Calculated properties

[r2SCAN] Ta₃Co₃B₂P (space group P6̄): cell volume per atom = 11.5 Å3/atom
[r2SCAN] Y₃Pt₅Al₆ (space group C2/m): magnetic moment per atom = 0.00 μ_B/atom
[r2SCAN+U] BaCoO₂ (space group P2₁/c): D_calc = 5.68 g/cm^3, signed distance to the hull of all other phases (positive above) = 22 meV atom⁻¹
[r2SCAN] BeZr₂N₃F (space group P2₁): calculated band-gap energy = 2.53 eV
[r2SCAN] BaMo3Bi3 (space group P63/m): enthalpy of formation = -0.20 eV per atom
[r2SCAN+rVV10] MnTiO4 (space group Cmmm): cell volume per atom = 9.8 Å3/atom
[HSEsol] Na₂CuP (space group Cmcm): calculated smallest valence-to-conduction band separation at the same k-point = 1.43 eV, D_calc = 3.03 g/cm^3, signed distance to the hull of all other phases (positive above) = -40 meV atom⁻¹
[r2SCAN] Y₄Os₃Ga₅ (space group Amm2): cell volume per atom = 18.5 Å3/atom